Simulation summary

Within r2SCAN+rVV10, the reaction GeH4(g) → GeH3* + H* (dissociative adsorption; GeH3 goes to the C atom and H to the Si atom) at two bonded surface atoms (bare Si and bare C) on 4H-SiC(11-20) passivated with hydrogen except at the sites involved (1.07 nm² supercell) is found to have a length of the new germanium–carbon bond in the reaction product of 2.01 angstrom and a length of the new hydrogen–silicon bond in the reaction product of 1.49 angstrom.